First-principles data

[derived from HSE06 and from an estimate of the branch point (r2SCAN)] tetragonal Cd4 S1 Se1 Te2 (I-42m): shifted CNL position E_CNL − EV = 1.225 eV
[derived from HSE06 and from an estimate of the branch point (r2SCAN+rVV10)] tetragonal Ba4 Bi2 O1 (I4mm): shifted CNL position E_CNL − EV = 0.488 eV
[derived from HSE06 and from an estimate of the branch point (r2SCAN)] CaZn2P2 (P-3m1): shifted CNL position E_CNL − EV = 0.376 eV